Simulation summary

crystal; case; method; remark; indium-115 quadrupolar coupling C_Q [MHz]
InGaZnO4 quenched into the amorphous state at 270 K ps⁻¹; "In atom (bonded to 5 O; 2.82 Å from the defect) at interstitial H (charge -1; as a hydroxyl; nearest metals Ga at 2.4 Å, In at 2.5 Å, Zn at 2.5 Å, In at 2.8 Å and In at 2.8 Å)"; LAK on r²SCAN geometries; "such values missed their lab check, which had only other elements; a learned potential made the glass; metals trap two of the electrons, and in HSE06 such forms are almost never as stable as charge +1; includes a lasting rearrangement of the glass"; 245